DFT results

At the ωB97M-V//r²SCAN+rVV10 level, the reaction [C5H9O2]* + Ru(EtCp)2 → EtCp* + [C5H9O2]Ru(EtCp) (Ru(EtCp)2 = bis(ethylcyclopentadienyl)ruthenium) at a full inhibitor layer of pivalic acid (bound by tBuCOOH + OH* → C5H9O2* + H2O; 2.8 per nm²) on a-SiO2 slab with 4.1 surface OH per nm² (surface cell area 1.45 nm²) (remark: not checked against measurements; from a constrained structure, not a true saddle; one patch of a glass that a learned potential made; the slab has a lower form) shows an E_TS relative to the separated reactants of 3.98 eV and an activation barrier from the adsorbed state of 4.79 eV.

According to r²SCAN+rVV10, the reaction Si-C + NH3 → Si-NH2 + H-C of one molecule with one Si-C bond in amorphous SiOCN with 11% H (modelled as Si40O40N18C10H14) (mean over 3 typical bonds) (remark: barely checked against measurements; the glass is a bond-switching model; probably about 0.2 eV too low, to judge by coupled cluster on molecules) has a saddle-point energy (isolated molecule + pristine glass taken as zero) of 2.18 eV.

At the r²SCAN+rVV10 level, the reaction HfCl4 → HfCl3* + Cl* at a full inhibitor layer of diethyl disulfide (bound by Et2S2 → 2 C2H5S*; 2.7 per nm²) on clean W(110) (surface cell area 1.48 nm²) (remark: not checked against measurements; from a constrained structure, not a true saddle; the inhibitors move aside, over an unknown barrier; the top may be a constrained point on the way into the layer) shows an E_TS relative to the separated reactants of -0.13 eV and a transition-state energy difference between the inhibited and uninhibited surfaces (inhibited − uninhibited, each at its best site) of 2.89 eV.

At the ωB97M-V//r²SCAN+rVV10 level, the reaction O-H* + Ru(EtCp)2 → O-Ru(EtCp)* + EtCpH (Ru(EtCp)2 = bis(ethylcyclopentadienyl)ruthenium) at a full inhibitor layer of acetic acid (bound by AcOH + OH* → C2H3O2* + H2O; 5.4 per nm²), less one molecule per cell, on amorphous Al2O3 with 7.2 OH per nm² (1.11 nm² cell) (remark: not checked against measurements; from a constrained structure, not a true saddle; one patch of a glass that a learned potential made; the reference layer relaxed to a lower form; the slab has a lower form) shows an E_TS relative to the separated reactants of 1.61 eV, an activation barrier from the adsorbed state of 2.58 eV and a transition-state energy difference between the inhibited and uninhibited surfaces (inhibited − uninhibited, each at its best site) of 0.58 eV.

At the r²SCAN+rVV10 level, the reaction HfCl4 → HfCl3* + Cl* at a full inhibitor layer of thiophene (bound by thiophene → C4H4S*; 2.5 per nm²), less one molecule per cell, on clean Ru(0001) (surface cell area 1.57 nm²) (remark: not checked against measurements; an unconfirmed saddle) shows an E_TS relative to the separated reactants of -2.38 eV and a transition-state energy difference between the inhibited and uninhibited surfaces (inhibited − uninhibited, each at its best site) of 0.44 eV.

According to rev-vdW-DF2//r²SCAN+rVV10, the reaction [C6H6N]* + TaCl5 → Cl* + [C6H6N]TaCl4 at a full inhibitor layer of aniline (bound by aniline → C6H6N* + ½ H2; 5.4 per nm²) on clean Cu(111) (surface cell area 1.48 nm²) (remark: not checked against measurements; a lower path may exist; an inhibitor lifts off the surface, over an unknown barrier; the top may be a constrained point on the way into the layer) has an E_TS relative to the separated reactants of 6.06 eV.

According to r²SCAN+rVV10, the reaction N-H* + HfCp(NMe2)3 → N-Hf(C5H5)(NMe2)2* + HNMe2 (HfCp(NMe2)3 = (cyclopentadienyl)tris(dimethylamido)hafnium) at a full inhibitor layer of 1,2,4-triazole (bound by triazole + NH2* → C2H2N3* + NH3; 3.4 per nm²) on amorphous Si3N4 surface with 4.3 NH2 nm⁻² and 4.3 NH nm⁻² (surface cell area 1.16 nm²) (remark: not checked against measurements; an unconfirmed saddle; its edge-sharing tetrahedra may be unusually reactive; one patch of a glass that a learned potential made; the slab has a lower form) has an E_TS relative to the separated reactants of -0.24 eV, an activation barrier from the adsorbed state of 0.62 eV and a transition-state energy difference between the inhibited and uninhibited surfaces (inhibited − uninhibited, each at its best site) of 0.24 eV.

At the rev-vdW-DF2//r²SCAN+rVV10 level, the reaction [C6H6N]* + Ru(PhEt)(Et-chd) → [C6H6N]Ru(PhEt)* + Et-chd (Ru(PhEt)(Et-chd) = (1-ethyl-1,4-cyclohexadiene)(ethylbenzene)ruthenium) at a full inhibitor layer of aniline (bound by aniline → C6H6N* + ½ H2; 4.5 per nm²) on clean TiN(100) (surface cell area 1.78 nm²) (remark: not checked against measurements; from a constrained structure, not a true saddle; its electronic state is in doubt) shows an E_TS relative to the separated reactants of 6.00 eV and an activation barrier from the adsorbed state of 6.52 eV.